First-principles data

We ran revPBE on YSi2 (P6/mmm) and found that its density of states within about 0.2 eV of the Fermi energy is 0.600 states/eV per atom.